Computed values

HSE06 run on monoclinic hafnia (space group P21/c), B on the Hf site, charge +1, spin 1, about C1 symmetry, nucleus: O with 3 Hf at 2.11 to 2.24 Å and 1 O at 2.19 Å, 3.84 Å from the atom with the most spin (remark: a lower, rearranged state exists) finished: isotropic hyperfine interaction with the oxygen-17 nucleus = -19.2 MHz, ¹⁷O anisotropic HFCC A_aniso (A∥ = A_iso + 2A_aniso) = -52.1 MHz, oxygen-17 quadrupole coupling constant (QCC) = -10.8 MHz, asymmetry of the EFG tensor = 0.09, Voronoi spin population of the atom = 0.663 electrons, s-projected spin magnetization within the atom's PAW sphere = 0.010 electrons